Computed values

| Crystal | Symmetry | Case | Functional | Calculated band gap [eV] |
|---|---|---|---|---|
| RhPoBr | C2/m | two-dimensional structure, thickness of 3 layers | r2SCAN+D3(BJ) | 0.88 |
| ZrCoBi | F-43m | - | LDA | 1.01 |